Formula	Symmetry	System	Theory	Magnetic moment per atom [μB per atom]
Ga3Ru4Mn	#166	in the MnCo4Ga3 lattice	DFT (PBEsol)	0.28
PdMnO4	#2	-	hybrid DFT (HSE06)	0.00
VCa2I6	#162	-	HSE06+D3	0.33
Cu3Ni	I4/mmm	on the lattice of Cu3Al	WC	0.00